Calculated properties

Task: estimate the BLYP result for the (111) surface of CdO in Pm-3n (5.4 Å film).
Answer: surface energy γ 0.58 J/m²
In the lab, CdO (Fm-3m) shows a mean surface energy of 0.5 J/m² (rough surface enthalpy from heat of dissolution of powder, heat of solution calorimetry).

Task: estimate the r2SCAN meta-GGA result for a slab cut parallel to the (10-10) plane of PbSnS2 (about 8 Å thick ({211} on the underlying cubic axes)).
Answer: electron affinity χ 3.94 eV

Task: estimate the DFT (PBEsol) result for a neutral Ti vacancy in Zr3TiO in Pm-3m (35-atom cell, from the pure elements).
Answer: ΔEf 2.48 eV

Task: estimate the DFT (PBEsol) result for a neutral Sr-site vacancy (V_Sr) in SrIrCuZn in R3m (32-atom cell).
Answer: DOS within ~0.4 eV of EF 0.444 states/eV per atom

Task: estimate the DFT (PBEsol) result for the (010) surface of MnFe5Co2 in Cmm2 (3.9 Å film) (remark: doubtful).
Answer: DOS within ~0.2 eV of EF 1.011 states/eV per atom, electron spin polarization in an energy window around EF -34.32 % and maximum spin magnetic moment on a single atom 2.710 Bohr magnetons

Q: What does SevenNet-0 (machine-learned potential) give for La3Te2S in P-3m1 (remark: without LO-TO splitting)?
A: The highest optical phonon frequency at Γ is 206 cm-1.

Q: What does r2SCAN+rVV10+SOC give for a Pb substitutional on In (Pb_In) (next to 9 In) in CoIn8 in P31m (1 in 24)?
A: The substitution energy E_sub is 0.16 eV.

Q: What does HSE06 hybrid DFT give for the (1 0 1) facet of Li6S2Se in I4/mmm (15.8 Å film)?
A: The ionization potential (IP) is 5.67 eV.